At the r2SCAN meta-GGA level, Cu4 Rb4 S5 in Cmmm, no. 65 shows a density of 3.92 g/cm³, an energy above competing phases of 42 meV/atom, a cohesive energy of 3.36 eV/atom and a states at Fermi level of 0.51 per eV per atom.
According to r2SCAN+rVV10, Pt1 Rb2 Se5 Sr1 in P2₁/m, no. 11 (spin polarization neglected) has a density of 5.48 g/cm³ and a cohesive energy of 3.69 eV/atom.